formula, space group, theory, remark, E − E(C2/c) [meV atom⁻¹]
monoclinic VPO5 (vanadium oxyphosphate), "C2/m, #12", GGA-PBEsol, doubtful, -33.84
"tetragonal SbO2 (antimony(III,V) oxide)", "P4_2/mnm, #136", MACE-MPA-0 (machine-learned potential), -, 156.0